Sr16Hf7VO32 [P2/m]
functional: PBE0
theoretical density: 6.36 g cm⁻³
energy above the convex hull of competing phases: 14 meV per atom

YO [R-3m]
functional: r²SCAN+rVV10
formation energy: -3.18 eV/atom